First-principles data

amorphous Si3N4 with 4.3 NH2 and 4.3 NH per nm², reaction N-H* + hexyne → N-(hexyne·H)* (hexyne = 3-hexyne), 1.16 nm² cell
functional: r2SCAN+rVV10
remark: not checked against measurements; its edge-sharing tetrahedra may be unusually reactive; one patch of a glass that a learned potential made; the slab has a lower form
energy of the adsorbed products relative to the separated reactants: -1.55 eV

a-InGaZnO4 obtained at a quenching rate of 270 K ps⁻¹, H atom (neighbours Ga at 1.71 Å (which has 3 O), Zn at 1.76 Å (3 O); nearest O at 2.60 and 2.73 Å) at an O vacancy holding one H (charge 0; as H on metal; the missing O was bonded to 1 In, 1 Ga and 2 Zn; nearest metals Ga at 1.8 Å, Zn at 2.1 Å, In at 2.4 Å, Zn at 2.6 Å and Ga at 2.6 Å)
functional: HSE06 on r2SCAN geometries
remark: not checked against measurements; a learned potential made the glass; this form is never the stable one in HSE06
¹H a_iso: 21.9 MHz
smallest-magnitude principal value of the ¹H hyperfine tensor: 19.3 MHz
¹H hyperfine interaction along the principal axis of second-strongest coupling: 20.0 MHz
¹H hyperfine coupling tensor principal component (largest in magnitude): 26.3 MHz

reaction Nb(N(CH3)2)5* + H* → Nb(N(CH3)2)4* + HN(CH3)2* on Si-terminated NbSi2(10-12)
functional: harmonic transition-state theory on r2SCAN+rVV10//rev-vdW-DF2
remark: the same calculation in rev-vdW-DF2 missed its lab check on barriers; the saddle is only one stage's, and another may be higher; DFT didn't follow the whole path
log10 k_fwd (s⁻¹ per site, unit coverages) at 200 °C: 7.7
log10 k_fwd (s⁻¹ per site, unit coverages) at 300 °C: 8.6
log10 k_fwd (s⁻¹ per site, unit coverages) at 400 °C: 9.2
log10 of the backward rate constant in site⁻¹ s⁻¹ at 300 °C and unit coverages: -4.6

amorphous HfO2 surface bearing 6.7 OH groups per nm², reaction HfCl4 → HfCl3* + Cl* at a full inhibitor layer of 3-hexyne (bound by hexyne + H* → C6H11*; 2.5 per nm²), A = 1.19 nm², P = 10 Pa
functional: transition-state theory on rev-vdW-DF2//r2SCAN+rVV10
remark: not checked against measurements; a lower path may exist; from a constrained structure, not a true saddle; includes a rearrangement of the surface; one patch of a glass that a learned potential made; the product can fall back, so it assumes a further step that takes 1 s; the top may be a constrained point on the way into the layer; with estimated vibrations
log10 of net reaction events per site per second at 150 °C, disregarding competing reactions: -5.4
log10 of net reaction events per site per second at 250 °C, disregarding competing reactions: -6.3
log10 of net reaction events per site per second at 350 °C, disregarding competing reactions: -7.4

first transition state in the aqueous cleavage of the Ge-S bond of Ge(OH)3-SGeH3 (a cluster model of sulfur-passivated germanium) by HCl, 3 further explicit waters, etchant at 1 mol/L, its parts already together, associative path; at this point: Ge-Cl forms and H transfer
functional: ωB97M-V/SMD//B3LYP-D4
Ge-S WBO (bond to leaving group): 0.57
IAO atomic charge at the Ge centre: 1.47 e
q_IAO(leaving S): -0.26 e
WBI(Ge–Cl, forming): 0.60

an isolated pair of neutral Ar and Te atoms, lowest electronic state found, spin-unrestricted
functional: scalar-relativistic r2SCAN
S² expectation value at an internuclear distance of 3.25 Å: 2.01
S² expectation value at an internuclear distance of 3.5 Å: 2.01

B absorbed interstitially just under the (0001) surface of Ru, 1.7 B atoms/nm², lowest-energy site within 2.15 Å below the surface
functional: r2SCAN+rVV10 on rescaled rev-vdW-DF2 geometries
remark: the same calculation in rev-vdW-DF2 missed its lab check on pure metals
energy of absorption per B atom from BH3 gas with release of 3/2 H2 gas (negative if exothermic): -0.35 eV
E_rel with respect to B_ads: 0.80 eV

gas-phase reaction SiH3(NC4H8) → SiH3 + NC4H8, NC4H8: pyrrolidino
functional: a collision-limit estimate on CCSD(T)//PBE0-D3(BJ)
remark: not checked against measurements
upper-limit estimate of log10(k_∞ / s⁻¹) at T = 200 °C: -22.1
upper-limit estimate of log10(k_∞ / s⁻¹) at T = 300 °C: -15.0
upper-limit estimate of log10(k_∞ / s⁻¹) at T = 400 °C: -10.0

single Zn atom on free-standing monolayer 1H-MoS2 with a V_MoS3 vacancy complex (one Mo and three neighbouring S, cut from the upper face)
functional: r2SCAN+rVV10
remark: not checked against measurements; the atom falls into the opening, which then holds it; a hop in from further out wasn't calculated; leaving the opening costs more
top-to-bottom penetration barrier (E_b) from the as-landed adsorbed state: 0.00 eV
ΔE‡ for upward passage through the sheet, relative to the landing site on the lower face: 0.00 eV

CuAl2 in I4/mcm
functional: PBEsol
remark: not checked against measurements
Schottky formation energy per f.u. (isolated vacancies): 3.53 eV
exchange antisite (A_B + B_A) formation energy, defects far apart: 1.37 eV
Cu Frenkel pair formation energy for well-separated defects: 2.05 eV
Al Frenkel pair formation energy for well-separated defects: 3.55 eV

W in Im-3m, randomly placed Al atoms on W sites, 3.0 per 100 lattice sites, atoms at rest, averaged over directions
functional: PBEsol + Kubo-Greenwood
remark: not checked against measurements; spin-orbit coupling, which is left out, would probably raise it
electrical resistivity in the T → 0 limit: 21.6 μΩ cm
specific residual resistivity of the defects ρ_0/c: 7.2 μΩ cm per % of sites

gaseous CH2ClI, name: chloroiodomethane
functional: ωB97X-D3(BJ)
vibrational zero-point energy: 0.783 eV
lowest harmonic wavenumber ν̃_min: 200 cm^-1
maximum harmonic vibrational wavenumber: 3234 cm^-1